DFT results

formula; space group; system; method; calculated electronic band gap [eV]
CuFeCl4; C2/m; -; rev-vdW-DF2; 0.00
HfSiC2; P3m1; (11-20) surface plane, 8.3 Å film; LDA; 1.22
Cs2SiF6 (cesium hexafluorosilicate); Fm-3m; (110) surface plane, 9.4 Å film; HSE06@PBE; 8.54
MoPt2-type VPt2; -; (001) surface plane, 8.4 Å film; PBE; 0.00